Simulation summary

Task: estimate the r²SCAN+rVV10 result for a T-phase (P4mm) PbTiO3 (001) layer between two grounded Ag (001) contacts (film of 16 cation layers, bottom termination TiO2, top termination PbO, face-centred cubic Ag electrodes matched to the film lattice, ideal abrupt interfaces, single-domain, P directed away from the bottom interface, planes numbered from the bottom interface) (remark: not checked against measurements; the electrode is strained by up to 5.0%).
Answer: DOS at the Fermi level in cation layer 13 0.0028 per eV per cation, DOS at the Fermi level in cation layer 14 0.017 per eV per cation, DOS at the Fermi level in cation layer 15 0.059 per eV per cation and DOS at the Fermi level in cation layer 16 0.32 per eV per cation

Q: What does r²SCAN+rVV10 give for a shorted capacitor of tetragonal (P4mm) PbZr0.5Ti0.5O3 (001) between V(001) electrodes (17 cation planes thick, ending in PbO, ordered alloy, bcc V strained to fit the film, single domain, planes counted from the interface that the polarization points away from) (remark: not checked against measurements; the electrode is strained by up to 5.3%; an interface reacted)?
A: The DOS at the Fermi level in cation layer 13 is 0.00065 per eV per cation, the DOS at the Fermi level in cation layer 14 is 0.0015 per eV per cation, the DOS at the Fermi level in cation layer 15 is 0.017 per eV per cation, the DOS at the Fermi level in cation layer 16 is 0.043 per eV per cation and the DOS at the Fermi level in cation layer 17 is 0.30 per eV per cation.